Computed values

TaHf3S2TeSe5 (Pm) by r²SCAN+D3(BJ) -> mean density of states in a window of roughly ±0.4 eV centred on EF 0.304 states/eV per atom, VRH shear modulus G 24.34 GPa, Young's modulus E in the Hill approximation 58.59 GPa, mixing enthalpy with respect to P2/m Hf3TaS2Se6 and P2/m Hf3TaS2Te6 10.82 meV per atom, VRH Poisson's ratio 0.204